Calculated properties

When B substituting for C close to the interface of SiO$_2$ with the polar 4H-SiC surfaces (1.3 Å into the 4H-SiC from interface 1, the Si face, (0001), of 4H-SiC against SiO2) is calculated with TASK (remark: one site in one model; shallow levels aren't counted), the stable charge state at the VBM of 4H-SiC is 0.00 e and the equilibrium defect charge with E$_F$ aligned to the bottom of the conduction band of 4H-SiC is -1 e.

We ran TASK on a near-interface oxygen interstitial in Al$_2$O$_3$/4H-SiC(0001) (0.4 Å into the amorphous Al2O3 from interface 2, the C face, (000-1), of 4H-SiC against Al2O3, bonded to 1 C + 2 Si at charge +2, bonded to 1 Al + 1 C at charge -2) (remark: one site in one model; shallow levels aren't counted; includes a wider rearrangement of the stack; involves a charge that breaks a bond of the interface's own) and found that its stable charge state at the VBM of 4H-SiC is 0.00 e and its equilibrium defect charge with E$_F$ aligned to the bottom of the conduction band of 4H-SiC is -2 e.